compound	symmetry	system	expt.	theory	remark	result
calcium lead sulfide (CaPb4S5)	I4/m, #87	-	-	hybrid DFT (HSE06)	-	calculated widest gap near the Fermi level 1.745 eV; calculated gap between filled and empty levels 1.745 eV
SrPtAl2 intermetallic	R-3m, #166	-	-	SOGGA	-	density of states within about 0.2 eV of the Fermi level 0.716 states/eV per atom; mean Fermi velocity 4.062 10⁵ m/s
CoZnSn	Ama2	(010) surface, 8.1 Å film	-	r2SCAN+rVV10	-	work function 4.5 eV
rhodium nickel indium boride (Rh2NiInB)	P4/mmm, #123	neutral In vacancy, supercell of 30 atoms	-	DFT-LDA	-	density of states within about 0.4 eV of the Fermi level 0.739 states/eV per atom
NbNi2Zn3 intermetallic	P4/mmm, #123	Mn atom occupying a Ni lattice site, 1/8 substitution	-	DFT (r2SCAN)	-	lattice constant a 2.880 Å; lattice constant c 9.555 Å; mean distance from the doped site to its 8 nearest neighbours 2.563 Å; change in volume per atom 1.604 %
nickel gold indium antimonide (Ni2AuInSb)	P3m1, #156	(11-20) facet, slab thickness = 8.5 Å	-	DFT-LDA	-	work function 4.7 eV
TaCoAl5 intermetallic	P4/mmm, #123	Ir atom occupying a Co lattice site, 1/4 substitution	-	TM	-	density of states within about 0.4 eV of the Fermi level 0.475 states/eV per atom
MgHfZrZn intermetallic	P4mm, #99	-	-	DFT (PBEsol)	-	elastic Debye temperature 293.3 K
hafnium niobium carbide (Hf2Nb7C6)	P1, #1	-	-	DFT (r2SCAN)	doubtful: it includes the strain energy of another functional's geometry	formation energy -0.8 eV/atom
RbHS	Cmcm	-	RbHS (R-3m): formation enthalpy -62.4 kcal/mol, or -0.902 eV/atom (298 K)	MS1	doubtful: it includes the strain energy of another functional's geometry	formation energy -0.9 eV/atom
Na2CuF4	P21/c	(010) surface, 9.2 Å film	-	DFT-LDA	doubtful: it includes the strain energy of another functional's geometry	surface energy 0.7 J/m2
MgPd3Au3	P63/m	Ag substituting for Pd, 1 in 12	-	r2SCAN+SOC	-	density of states within about 0.4 eV of the Fermi level 0.319 states/eV per atom
Ca3SiO4Br2	P-1, #2	(010) facet, slab thickness = 14.6 Å	-	r2SCAN+rVV10	-	electron affinity 1.6 eV
magnesium lanthanum zinc silicide (MgLa2Zn4Si3)	P-4m2, #115	-	-	OFR2	-	density of states within about 0.4 eV of the Fermi level 0.324 states/eV per atom
Ti2V2GeSi	P4mm	Mo substituting for V, 1 in 8	-	r2SCAN+SOC	doubtful: it includes the strain energy of another functional's geometry	substitution energy 0.3 eV
NiCuAl intermetallic	I4mm, #107	-	-	MACE-MPA-0 (machine-learned potential)	-	formation energy -0.4 eV/atom